At the r2SCAN+rVV10 level, the Wulff shape of monoclinic (P21/c) Hf0.5Zr0.5O2 (with water at a chemical potential of -1.5 eV from a free molecule's energy at 0 K, built from the faces (-101), (-111), (001), (010), (011), (100), (101), (110), (111)) (remark: not checked against measurements) shows a fraction of the total facet area that is (101) of 3 %.